Computed values

formula & space group & case & method & remark & result & experimental value \\
\hline
Al4 As1 P3 & R3m, rhombohedral & - & GGA-PBE & - & lowest ω_opt(Γ) (< 0 if imaginary) 70.21 cm^-1 & - \\
As1 Ga3 P2(100) surface & I4̄m2, tetragonal & thickness t = 5.8 Å & HSE06@PBE & - & calculated band gap E_g 0.86 eV & - \\
NiAl5 & C2/m & (100) surface, 6.7 Å film & LDA & - & surface formation energy 1.02 J m-2 & - \\
Cd1 Ni1 Sn2(101̄0) surface & P3̄m1, trigonal & thickness t = 14.6 Å & vdW-DF2 & - & calculated band gap E_g 0.00 eV & - \\
Cl4 Mg1 Zn1 & - & isolated sheet & r²SCAN & - & valence band maximum below the vacuum level 8.30 eV & - \\
yttrium(III) oxide(0001) surface & R3̄c, rhombohedral & thickness t = 7.6 Å & HSE & - & E_vac − E_CBM 1.19 eV & Y2O3 (Ia-3): electron affinity 1.84 eV \\
La1 Mn1 Si2 & Cmcm, orthorhombic & neutral point defect V_La, 32-atom host supercell, chemical potentials taken from the elemental phases & LAK & doubtful: it includes the strain energy of another functional's geometry & defect formation enthalpy ΔH_f 3.60 eV & - \\
hafnium titanate & P2₁/m, monoclinic & - & GGA-PBEsol & - & unit cell dimension a 5.605 angstrom; lattice constant b 3.339 angstrom; lattice parameter c 7.181 angstrom; D_calc 7.634 g/cm3; average distance from each atom to its closest neighbor 1.970 angstrom; conventional unit-cell parameter β 110.0 ° & HfTiO4 (Pbcn): density 7.21 g/cm³ \\
Al2 As1 In1 P2 & P3m1, trigonal & point defect Si_As, site fraction 1/9 & GGA-PBEsol & - & ΔE_sub 1.96 eV & - \\
Ga1 In1 N2(112̄0) surface & P3m1, trigonal & thickness t = 10.1 Å & GGA-PBEsol & - & valence band maximum below the vacuum level 5.43 eV & - \\
Ti3NbCN3 & R3m & - & r²SCAN & - & DOS within ~0.4 eV of E_F 0.365 states/eV per atom & - \\
In1 N2 Sc1(112̄0) surface & R3̄m, rhombohedral & thickness t = 11.5 Å & HSE & - & calculated band gap E_g 1.29 eV & - \\
Br1 I1 Nb1 O1 & C2, monoclinic & isolated sheet, 2-layer-thick film & PBE+D3(BJ) & - & E_vac − E_CBM 4.75 eV & - \\
zincblende niobium mononitride(110) surface & F4̄3m, cubic & thickness t = 10.1 Å & r²SCAN & - & WF 4.20 eV & NbN (phase not stated): work function 3.92 eV \\
Ir1 O4 Sn1 & I4₁md, tetragonal & neutral point defect Oᵢ, 24-atom host supercell, chemical potentials taken from the elemental phases & GGA-PBEsol & - & defect formation enthalpy ΔH_f 2.44 eV & - \\
Mo1 N2 Zr1(112̄0) surface & P6̄m2, hexagonal & thickness t = 8.9 Å & GGA-PBE & doubtful: it includes the strain energy of another functional's geometry & surface formation energy 1.47 J m-2 & - \\
C4 Mo1 Si3 & P3m1, trigonal & - & GGA-PBEsol & - & DOS within ~0.2 eV of E_F 0.171 states/eV per atom; G_Hill 142.5 GPa; VRH Young's modulus 352.8 GPa; elastic constant C11 443.8 GPa; elastic constant C12 135.1 GPa; elastic constant C13 87.29 GPa & - \\
C49 zirconium disilicide & - & neutral point defect Zrᵢ, Si-rich case, periodic cell with 30 atoms & r2SCAN+D3(BJ)-ATM & doubtful: it includes the strain energy of another functional's geometry & defect formation enthalpy ΔH_f 6.15 eV & - \\
orthorhombic zinc germanium nitride(010) surface & - & thickness t = 13.0 Å & GGA-PBE & - & E_vac − E_CBM 4.44 eV & - \\
hafnium mononitride(101̄0) surface & P6₃/mmc, hexagonal & thickness t = 13.6 Å & GGA-PBE & - & average distance from each atom to its closest neighbor 2.240 angstrom; distance between the top and bottom atomic planes of the slab 12.32 angstrom; closest atom–atom distance 2.185 angstrom & - \\
Pb6 S5 Se1 & C2/m, monoclinic & - & MACE-MPA-0 (machine-learned potential) & - & enthalpy of formation -0.55 eV/atom & - \\
N5 Ti4 Zr1(001) surface & Immm, orthorhombic & thickness t = 15.2 Å & r²SCAN & - & DOS within ~0.2 eV of E_F 0.456 states/eV per atom & - \\
V₅B₂Si T2 phase & - & point defect Cl_B, x_Cl = 25% & r²SCAN & - & DOS within ~0.4 eV of E_F 0.474 states/eV per atom & - \\
H1 In1 O2(100) surface & Pmn2₁, orthorhombic & thickness t = 10.0 Å & r2SCAN+rVV10 & - & E_vac − E_CBM 4.52 eV & - \\